DFT results

formula	symmetry	system	theory	remark	substitutional energy [eV]
HfTaNbC3	P3m1	Ti substituting for Nb, 1 in 4	PET-OMat-S (machine-learned potential)	-	-0.76
PaSO	F4̄3m	As_S center, 1 in 8	r²SCAN	-	2.09
4H-carborundum	P6₃mc	Sb_Si center (site 2 of 2), 1 in 16	GGA-PBEsol	doubtful	4.53
ordered GaTe₀.₅Se₀.₅	R3m	Bi_Se center, under -1.2% of biaxial strain in the (0001) plane (on the ordered crystal's own axes), 1 in 7	LDA	doubtful: it includes the strain energy of another functional's geometry	1.35
WGe₂ (tungsten digermanide)	I4/mmm	Sn_Ge center, 1 in 18	MACE-MPA-0 (machine-learned potential)	-	0.95
Ag₃AsS₄ (silver tetrathioarsenate)	P4̄3m	Bi_As center, 1 in 4	LAK	doubtful: it includes the strain energy of another functional's geometry	0.64
InScZnO4	R3m	Al substituting for In, 1 in 4	GGA-PBEsol	-	-2.40
ScTaFe2	Fm-3m	Mn substituting for Fe, 1 in 16	GGA-PBEsol	-	0.21